Calculated properties

Tl₃InPu₂Te₆ in C2/m | r²SCAN+rVV10 | electrons per atom (filled shells, Tl 6s): 1.9 | band centre from the valence band top (filled shells, Tl 6s): -4.91 eV | electrons per atom (filled shells, Tl 6p): 1.1 | electrons per atom (filled shells, In 5s): 1.1 | band centre from the valence band top (filled shells, In 5s): -5.80 eV | electrons per atom (filled shells, In 5p): 1.7
CeCuAl in P-62m | r2SCAN meta-GGA | electrons per atom (filled shells, Al 3p): 2.3 | band centre from the Fermi level (filled shells, Al 3p): -2.39 eV
CsZnPS₄ in P2₁/m | r²SCAN+rVV10 | electrons per atom (filled shells, Cs 5p): 6.0 | band centre from the valence band top (filled shells, Cs 5p): -7.94 eV | electrons per atom (filled shells, Zn 3d): 10 | band centre from the valence band top (filled shells, Zn 3d): -6.37 eV | electrons per atom (filled shells, P 3p): 2.8 | electrons per atom (filled shells, S 3p): 4.8
Hf₃Pd₂Si₄ in C2/m | r2SCAN meta-GGA | electrons per atom (filled shells, Hf 5d): 3.2 | band centre from the Fermi level (filled shells, Hf 5d): -2.85 eV | electrons per atom (filled shells, Pd 4d): 9.2 | band centre from the Fermi level (filled shells, Pd 4d): -4.61 eV | electrons per atom (filled shells, Si 3p): 2.9 | band centre from the Fermi level (filled shells, Si 3p): -4.28 eV
LaY₂RhAl₃Si₂ in Amm2 | r2SCAN meta-GGA | electrons per atom (filled shells, Rh 4d): 8.4 | band centre from the Fermi level (filled shells, Rh 4d): -2.84 eV | electrons per atom (filled shells, Al 3p): 2.1 | band centre from the Fermi level (filled shells, Al 3p): -3.32 eV | electrons per atom (filled shells, Si 3p): 3.0 | band centre from the Fermi level (filled shells, Si 3p): -2.75 eV
K₂NaFeH₆ in C2/c | r2SCAN meta-GGA | electrons per atom (filled shells, K 3p): 6.0 | band centre from the valence band top (filled shells, K 3p): -13.83 eV | electrons per atom (filled shells, Fe 3d): 6.8 | band centre from the valence band top (filled shells, Fe 3d): -1.45 eV | electrons per atom (filled shells, H 1s): 1.4 | band centre from the valence band top (filled shells, H 1s): -3.10 eV
Hf₂CuAs in P2₁/m | r2SCAN meta-GGA | electrons per atom (filled shells, Hf 5d): 3.2 | band centre from the Fermi level (filled shells, Hf 5d): -2.26 eV | electrons per atom (filled shells, Cu 3d): 9.6 | band centre from the Fermi level (filled shells, Cu 3d): -3.84 eV | electrons per atom (filled shells, As 4s): 1.5 | band centre from the Fermi level (filled shells, As 4s): -12.44 eV
Cs₂RbScBi₂ in Ibam | r²SCAN+rVV10 | electrons per atom (filled shells, Cs 5p): 6.0 | band centre from the valence band top (filled shells, Cs 5p): -9.89 eV | electrons per atom (filled shells, Rb 4p): 6.0 | band centre from the valence band top (filled shells, Rb 4p): -12.41 eV | electrons per atom (filled shells, Sc 3d): 1.6 | band centre from the valence band top (filled shells, Sc 3d): -1.05 eV